Calculated properties

FrAlHBr$_3$ (P2$_1$/c, No. 14)
functional: HSE06+D3
computed least direct gap: 6.32 eV
density: 4.28 g/cm³

K$_5$Ag$_3$O$_4$ (Fmm2, No. 42)
functional: HSE06
computed least direct gap: 2.98 eV